Calculated properties

With HSE06 hybrid DFT, we obtain for Ga on Hf's site near the interface of amorphous HfO2 on amorphous InGa3Zn2O8 (0.8 Å into the amorphous HfO2 from interface 2, at a site bonded to 6 O) (remark: one site in one model) a M$_{tot}$ (spin) for charge state -1 of 0.00 μ_B, a nearest-neighbor distance of the Ga atom, to O, charge state -1 of 1.859 Å and an IAO atomic charge of Ga for the defect in charge state -1 of 1.03 e. Calculations on substitutional defect Zn_S in an unsupported 2H-WS$_2$ sheet one monolayer thick with HSE06 hybrid DFT (remark: such sites, shapes and spins missed their lab check) yield a μ$_{spin}$, net, at charge +1 of 1 μ_B, a nearest-neighbour Zn–W distance in charge state +1 of 2.66 Å, a net Bader charge of Zn in the +1 charge state of 0.47 e, a μ$_{spin}$, net, at charge 0 of 2 μ_B, a nearest-neighbour Zn–W distance in charge state 0 of 2.64 Å and a net Bader charge of Zn in the 0 charge state of 0.40 e. Calculations on N substituting for O near the interface of Al$_2$O$_3$ on Al$_{0.25}$Ga$_{0.75}$N(0001) (2.9 Å into the amorphous Al2O3 from interface 2, the N face, (000-1), of Al0.25Ga0.75N against Al2O3, at a site bonded to 3 Al) with HSE06 hybrid DFT (remark: one site in one model) yield a M$_{tot}$ (spin) for charge state +3 of 2 μ_B, a nearest-neighbor distance of the N atom, to O, charge state +3 of 1.215 Å, an IAO atomic charge of N for the defect in charge state +3 of -0.22 e and a peak single-atom spin from Hirshfeld population analysis, on O, in the +3 charge state of 0.86 μ_B. Calculations on a missing Ge atom close to the SiO$_2$/Ge(001) heterointerface (0.8 Å into the Ge from interface 1, at a site bonded to 2 Ge + 2 O) with HSE06 hybrid DFT (remark: one site in one model) yield a M$_{tot}$ (spin) for charge state -2 of 0.00 μ_B and a min. O-Ge distance across vacancy (charge state -2) of 1.80 Å. With HSE06 hybrid DFT, we obtain for the oxygen vacancy with an added nitrogen atom near the interface of monoclinic HfO$_2$(001) deposited on amorphous SiO$_2$ (2.5 Å into the monoclinic HfO2 from interface 1) (remark: one site in one model) a M$_{tot}$ (spin) for charge state +2 of 1 μ_B, a nearest-neighbor distance of the N atom, to O, charge state +2 of 1.337 Å, an IAO atomic charge of N for the defect in charge state +2 of -0.31 e and a peak single-atom spin from Hirshfeld population analysis, on N, in the +2 charge state of 0.59 μ_B. Calculations on interstitial C near the interface of SiO2 on 4H-SiC(1-100) (1.1 Å into the amorphous SiO2 from interface 1, bonded to 1 C + 1 O at charge +2, bonded to 1 O at charge -2) with HSE06 hybrid DFT (remark: one site in one model) yield a M$_{tot}$ (spin) for charge state +2 of 0.00 μ_B, a nearest-neighbor distance of the C atom, to O, charge state +2 of 1.131 Å and an IAO atomic charge of C for the defect in charge state +2 of 0.55 e. Calculations on Ge_db + F (site back-bonded to three Ge) near the interface of a GeO$_2$ film on a Ge(001) substrate (1.4 Å into the Ge from interface 2) with HSE06 hybrid DFT (remark: one site in one model) yield a M$_{tot}$ (spin) for charge state 0 of 0.00 μ_B, a nearest-neighbor distance of the F atom, to Ge, charge state 0 of 1.753 Å and an IAO atomic charge of F for the defect in charge state 0 of -0.51 e. Calculations on a regular Si atom (as a self-trapping site) near the interface of SiO2 on Si3N4 (0.8 Å into the amorphous SiO2 from interface 2, at a site bonded to 1 N + 3 O) with HSE06 hybrid DFT (remark: one site in one model) yield a M$_{tot}$ (spin) for charge state -1 of 1 μ_B and a peak single-atom spin from Hirshfeld population analysis, on Si, in the -1 charge state of 0.56 μ_B. With HSE06 hybrid DFT, we obtain for a P vacancy with added F near the interface of pseudomorphic In0.5Ga0.5As on InP(001) (2.3 Å into the InP from interface 1) (remark: one site in one model) a M$_{tot}$ (spin) for charge state +1 of 1 μ_B, a nearest-neighbor distance of the F atom, to In, charge state +1 of 2.204 Å, an IAO atomic charge of F for the defect in charge state +1 of -0.55 e and a peak single-atom spin from Hirshfeld population analysis, on In, in the +1 charge state of 0.38 μ_B. Calculations on an O vacancy with added NH near the interface of amorphous HfO2 on amorphous In2O3 (0.6 Å into the amorphous In2O3 from interface 1) with HSE06 hybrid DFT (remark: one site in one model; the passivant doesn't stay bonded at the defect) yield a M$_{tot}$ (spin) for charge state +6 of 0.00 μ_B. With HSE06 hybrid DFT, we obtain for Ga on Hf's site near the interface of amorphous HfO2 on amorphous In3GaZn2O8 (2.0 Å into the amorphous HfO2 from interface 2, at a site bonded to 7 O) (remark: one site in one model) a M$_{tot}$ (spin) for charge state +1 of 0.00 μ_B, a nearest-neighbor distance of the Ga atom, to O, charge state +1 of 1.864 Å and an IAO atomic charge of Ga for the defect in charge state +1 of 1.05 e. With HSE06 hybrid DFT, we obtain for an O vacancy with added H near the interface of amorphous Al2O3 on β-Ga2O3(-201) (3.3 Å into the β-Ga2O3 from interface 1) (remark: one site in one model; the passivant doesn't stay bonded at the defect) a M$_{tot}$ (spin) for charge state +3 of 0.00 μ_B, a nearest-neighbor distance of the H atom, to O, charge state +3 of 0.997 Å and an IAO atomic charge of H for the defect in charge state +3 of 0.38 e. With HSE06 hybrid DFT, we obtain for Ga-on-Si substitution near the Si$_3$N$_4$/polar GaN interfaces (2.8 Å into the amorphous Si3N4 from interface 2, the N face, (000-1), of GaN against Si3N4, at a site bonded to 4 N) (remark: one site in one model) a M$_{tot}$ (spin) for charge state 0 of 1 μ_B, a nearest-neighbor distance of the Ga atom, to N, charge state 0 of 1.856 Å, an IAO atomic charge of Ga for the defect in charge state 0 of 0.86 e and a peak single-atom spin from Hirshfeld population analysis, on N, in the 0 charge state of 0.55 μ_B. With HSE06-D3(BJ) on r2SCAN+rVV10 geometries, we obtain for one fluorine atom on free-standing monolayer hexagonal BN with a Stone–Wales defect (the relaxed defect's two sides differ, and one is called the upper, where it lands from below) (remark: the atom heals the defect) a total spin magnetic moment of 1 μ_B and a calculated band gap at Γ for a periodic sheet of 72 atoms of 2.75 eV. With HSE06 hybrid DFT, we obtain for S on Si's site near the interface of pseudomorphic Si0.75Ge0.25 on Si(001) (2.1 Å into the Si0.75Ge0.25 from interface 1, at a site bonded to 4 Si) (remark: one site in one model) a M$_{tot}$ (spin) for charge state +2 of 0.00 μ_B, a nearest-neighbor distance of the S atom, to Si, charge state +2 of 2.413 Å and an IAO atomic charge of S for the defect in charge state +2 of -0.08 e. With HSE06 hybrid DFT, we obtain for an O vacancy with added NH near the interface of HfO2 on Si(001) (0.3 Å into the amorphous HfO2 from interface 1, the upper (001) face of Si against HfO2) (remark: one site in one model; the passivant doesn't stay bonded at the defect) a M$_{tot}$ (spin) for charge state -2 of 0.00 μ_B. Calculations on Mo replacing Al near the interface of amorphous Al$_2$O$_3$ on a single MoS$_2$ layer (2.3 Å into the amorphous Al2O3 from interface 1, at a site bonded to 4 O) with HSE06+D3(BJ) (remark: one site in one model) yield a M$_{tot}$ (spin) for charge state +2 of 1 μ_B, a nearest-neighbor distance of the Mo atom, to O, charge state +2 of 1.738 Å, an IAO atomic charge of Mo for the defect in charge state +2 of 1.83 e and a peak single-atom spin from Hirshfeld population analysis, on Mo, in the +2 charge state of 0.79 μ_B. With HSE06 hybrid DFT, we obtain for interstitial H near the interface of SiO2 on the polar faces of Al0.25Ga0.75N (3.6 Å into the amorphous SiO2 from interface 2, the N face, (000-1), of Al0.25Ga0.75N against SiO2, bonded to 1 O at charge +1, bonded to 1 Ga at charge -1) (remark: one site in one model) a M$_{tot}$ (spin) for charge state -1 of 0.00 μ_B, a nearest-neighbor distance of the H atom, to Ga, charge state -1 of 1.536 Å and an IAO atomic charge of H for the defect in charge state -1 of -0.17 e. Calculations on a near-interfacial As vacancy in the HfO$_2$/InAs(001) heterostructure (In-terminated substrate) (1.9 Å into the InAs from interface 1, the upper cation-terminated (001) face of InAs against HfO2, at a site bonded to 4 In) with HSE06 hybrid DFT (remark: one site in one model) yield a M$_{tot}$ (spin) for charge state -2 of 1 μ_B, a d$_{min}$(In–In) across the vacancy, q = -2 of 2.77 Å and a peak single-atom spin from Hirshfeld population analysis, on In, in the -2 charge state of 0.35 μ_B. With HSE06 hybrid DFT, we obtain for V_O near the SiO$_2$/Si(110) interface (4.3 Å into the amorphous SiO2 from interface 1, at a site bonded to 2 Si) (remark: one site in one model) a M$_{tot}$ (spin) for charge state +2 of 0.00 μ_B and a d$_{min}$(Si–Si) across the vacancy, q = +2 of 4.80 Å. With HSE06 hybrid DFT, we obtain for a Ga vacancy near the interface of HfO2 on GaAs(110) (1.1 Å into the GaAs from interface 2, the lower (110) face of GaAs against HfO2, at a site bonded to 3 As + 1 O) (remark: one site in one model) a M$_{tot}$ (spin) for charge state -3 of 0.00 μ_B and a min. O-As distance across vacancy (charge state -3) of 3.44 Å. Calculations on a missing Si atom close to the Al$_2$O$_3$/Si(001) heterointerface (4.6 Å into the Si from interface 1, the upper (001) face of Si against Al2O3, at a site bonded to 4 Si) with HSE06 hybrid DFT (remark: one site in one model) yield a M$_{tot}$ (spin) for charge state -1 of 1 μ_B, a d$_{min}$(Si–Si) across the vacancy, q = -1 of 3.02 Å and a peak single-atom spin from Hirshfeld population analysis, on Si, in the -1 charge state of 0.21 μ_B. With HSE06 hybrid DFT, we obtain for an O vacancy near an interface of the HfO$_2$/SiO$_2$/Si(001) stack (0.8 Å into the amorphous SiO2 from interface 3, the second interface of SiO2 with HfO2, at a site bonded to 2 Hf + 1 Si) (remark: one site in one model) a M$_{tot}$ (spin) for charge state +2 of 0.00 μ_B and a d$_{min}$(Hf–Hf) across the vacancy, q = +2 of 3.54 Å. Calculations on an adsorbed Ni adatom on a free-standing single puckered layer of SnSe with HSE06 hybrid DFT (remark: the same atoms are lower as another defect; such sites, shapes and spins missed their lab check) yield a μ$_{spin}$, net, at charge -1 of 1 μ_B, a nearest-neighbour Ni–Se distance in charge state -1 of 2.29 Å, a net Bader charge of Ni in the -1 charge state of -0.05 e, a μ$_{spin}$, net, at charge -2 of 0.0 μ_B, a nearest-neighbour Ni–Se distance in charge state -2 of 2.26 Å and a vertical height of Ni above the outermost atomic layer of the monolayer, charge state -2 of 0.04 Å. Calculations on O_i near Al$_2$O$_3$/Ga-terminated GaAs(001) (2.4 Å into the GaAs from interface 2, the lower cation-terminated (001) face of GaAs against Al2O3, bonded to 1 As + 1 Ga at charge 0, bonded to 4 Ga at charge -2) with HSE06 hybrid DFT (remark: one site in one model; its depth differs with its charge) yield a M$_{tot}$ (spin) for charge state -1 of 1 μ_B, a nearest-neighbor distance of the O atom, to Ga, charge state -1 of 1.910 Å, an IAO atomic charge of O for the defect in charge state -1 of -0.80 e and a peak single-atom spin from Hirshfeld population analysis, on As, in the -1 charge state of 0.26 μ_B. Calculations on a vacant oxygen site near the boundary between amorphous SiO$_2$ and the ($\bar{2}$01) face of β-phase Ga$_2$O$_3$ (1.7 Å into the β-Ga2O3 from interface 2, at a site bonded to 3 Ga) with HSE06 hybrid DFT (remark: one site in one model) yield a M$_{tot}$ (spin) for charge state 0 of 0.00 μ_B and a d$_{min}$(Ga–Ga) across the vacancy, q = 0 of 2.56 Å. With HSE06 hybrid DFT, we obtain for Ti on Al's site near the interface of amorphous Al2O3 on amorphous InGa3Zn2O8 (0.0 Å into the amorphous InGa3Zn2O8 from interface 1, at a site bonded to 5 O) (remark: one site in one model) a M$_{tot}$ (spin) for charge state 0 of 1 μ_B, a nearest-neighbor distance of the Ti atom, to O, charge state 0 of 1.901 Å, an IAO atomic charge of Ti for the defect in charge state 0 of 1.40 e and a peak single-atom spin from Hirshfeld population analysis, on Ti, in the 0 charge state of 0.82 μ_B. Calculations on one Cl atom on unsupported pristine monolayer WSe$_2$ in the 1H phase (where it lands) with HSE06-D3(BJ) on r2SCAN+rVV10 geometries yield a total spin magnetic moment of 1 μ_B and a calculated band gap at Γ for a periodic sheet of 81 atoms of 0.88 eV. With HSE06 hybrid DFT, we obtain for a V_N–2F complex near the Si$_2$N$_2$O/Si(001) interface (0.2 Å into the Si from interface 1) (remark: one site in one model) a M$_{tot}$ (spin) for charge state +2 of 1 μ_B and a peak single-atom spin from Hirshfeld population analysis, on Si, in the +2 charge state of 0.51 μ_B. With HSE06 hybrid DFT, we obtain for interstitial H near the interface of amorphous Al2O3 on bixbyite In2O3(001) (2.3 Å into the bixbyite In2O3 from interface 1, bonded to 1 O at charge +1, bonded to 2 In at charge -1) (remark: one site in one model) a M$_{tot}$ (spin) for charge state +1 of 0.00 μ_B, a nearest-neighbor distance of the H atom, to O, charge state +1 of 0.977 Å and an IAO atomic charge of H for the defect in charge state +1 of 0.37 e. Calculations on V_Ga near the Al$_2$SiO$_5$/GaN(0001) interface (0.8 Å into the GaN from interface 1, the Ga face, (0001), of GaN against Al2SiO5, at a site bonded to 3 N + 1 O) with HSE06 hybrid DFT (remark: one site in one model) yield a M$_{tot}$ (spin) for charge state +1 of 0.00 μ_B and a d$_{min}$(N–N) across the vacancy, q = +1 of 1.23 Å. With HSE06 hybrid DFT, we obtain for defect complex of C_O and H near the interface of amorphous HfO$_2$ on amorphous InGaZn$_4$O$_7$ (3.7 Å into the amorphous InGaZn4O7 from interface 1) (remark: one site in one model; the passivant doesn't stay bonded at the defect) a M$_{tot}$ (spin) for charge state +5 of 0.00 μ_B.